compound & space group & system & functional & energy released on H2O uptake [eV per molecule] & first-step gravimetric H2O capacity [%] \\
\hline
Ge1 Ni4 O8 Ti1 & No. 216 & species: H2O & r2SCAN+U & 0.72 & 3.7 \\